First-principles data

| Compound | Case | Method | Remark | Barrier height measured from the adsorbed state [eV] | TS energy relative to separated reactants [eV] | Reverse activation energy [eV] |
|---|---|---|---|---|---|---|
| amorphous SiO2 with 4.1 OH per nm² | etch step (*O)2SiF(OH) + HCl(g) → (*O)SiClF(OH) + *OH (HCl breaking the Si-O back bond), at a site where one Si atom starts bonded to F at 1.59, O at 1.59, O at 1.61, O at 1.63 Å, 1.45 nm² cell | rev-vdW-DF2//r2SCAN+rVV10 | r2SCAN+rVV10 missed its lab check on barriers; one patch of a glass that a learned potential made; one site of one small amorphous model; the reference surface relaxed to a lower form; the surface is metastable, as it has a lower form | 1.37 | 0.90 | 0.51 |